Calculated properties

La₂MnH₆ (Fm3̄m)
functional: DFT (r2SCAN)
formation enthalpy: -0.5 eV/atom

Np₂SnO₂ (I4/mmm)
functional: DFT (PBE)
formation enthalpy: -1.9 eV/atom

copper monoxide (P4₂/mmc)
functional: r²SCAN+rVV10
formation enthalpy: -0.8 eV/atom
measured: CuO (C2/c): formation enthalpy -157 kJ/mol, or -0.814 eV/atom (298 K)

FeTh₂N₄ (I4/mmm)
functional: DFT (r2SCAN)
formation enthalpy: -1.1 eV/atom